Simulation summary

polar orthorhombic (Pca21) HfO2 with Ca on 6.25% of the cation sites and W on 6.25% of the cation sites, zero stress, single Hf28Ca2W2O64 SQS cell, homogeneous polarization switching with polar and spacer layers interchanged
functional: PBEsol
remark: the same calculation in r2SCAN+rVV10 missed its lab check; another path to the same state is lower; real films switch at far lower fields
intrinsic coercive field from the maximum slope of the switching path, forward: 11.1 MV/cm
intrinsic coercive field for backward switching, from the steepest slope of the energy path: 12.2 MV/cm

amorphous In-Ga-O with In:Ga = 2:1, In atom (bonded to 5 O; to 4 O without the defect; 3.71 Å from the defect) at an O vacancy with one H 2.6 Å away (charge -1; as H on metal; the missing O was bonded to 2 In and 1 Ga; the metals nearest to the vacant site are In at 1.4 Å, In at 1.9 Å, Ga at 2.2 Å, In at 3.4 Å and In at 3.4 Å)
functional: LAK on r2SCAN geometries
remark: such values missed their lab check, which had only other elements; a learned potential made the glass; metals trap two of the electrons, and in HSE06 such forms are almost never as stable as charge +1
QCC C_Q for In-115: 223 MHz

Cu (Fm-3m, cubic), Co-P complex formed by replacing two Cu atoms with one Co and one P, 108-site supercell, pair separation 2.44 Å, lattice-site separation 2.53 Å, 4 common host neighbors
functional: PBEsol on rescaled r2SCAN geometries
remark: the same calculation in r2SCAN missed its lab check on indium's pairs in Cu and Ag
binding energy (positive for attraction): 0.233 eV

amorphous InGaZnO4 surface at a coverage of 6.9 OH per nm², C atom (in C3H10NOSn; bonded to 3 H and N; one of 2 alike) of the adsorbed product of the step O-SnMe(NMe2)2* + H2O → O-SnMe(NMe2)(OH)* + HNMe2 (earlier: SnMe(NMe2)3 binds at O-H and loses NMe2 as HNMe2), θ = 0.86 nm⁻²
functional: PBEsol ΔSCF on r2SCAN+rVV10 geometries
remark: not checked against measurements; one small patch, and a learned potential made the glass; the surface is metastable, as it has a lower form; the product may have lower forms
core-level C 1s binding-energy shift (relative to C bonded to 3 H and N in gaseous SnMe(NMe2)3): -0.28 eV

wurtzite polymorph of Al0.75Sc0.25N with P substituting for 2.08 of every 100 anions, zero stress, one Al36Sc12PN47 special quasirandom structure (SQS)
functional: HSE06 on r2SCAN+rVV10 geometries
remark: this method missed its lab check
calculated energy gap (counting any defect levels): 4.04 eV

Ga in place of one Si atom 3.4 Å below the Si/Ti-terminated TiSi(210) surface, axes b < c < a
functional: BEEF-vdW on rescaled rev-vdW-DF2 geometries
remark: the same calculation in rev-vdW-DF2 missed its lab check on pure metals
substitution energy E_sub with GaH3 gas minus 3/2 H2 as the Ga reservoir and solid Si as the Si reservoir: -0.57 eV
segregation energy relative to the equivalent site 5.0 Å below the surface (negative if this site is favored): 0.08 eV

Si(111), with one H on each top Si atom, after 7.8 exchanges per nm² of H for Cl, one impact of a neutral 50 eV Ar atom, incident along the normal, on a line that passes 1.72 Å from Cl 2.1 Å above the top and 1.72 Å from Si at the top, slab at 0 K
functional: r2SCAN molecular dynamics
remark: the slab is thin for this impact; one trajectory, not a mean
kinetic energy of the retained atoms at the end of the 633 fs run: 8.11 eV
increase in potential energy at the end of the 633 fs run: 17.96 eV
E_diss (damping into the surrounding solid, end of the 633 fs run): 23.45 eV

HfC (Fm-3m, cubic), Os diffusion by exchange with a vacancy, substitutional on the C site, paired with V_C
functional: RPBE on r2SCAN geometries
remark: not checked against measurements
vacancy–solute binding energy, positive for attraction: 0.58 eV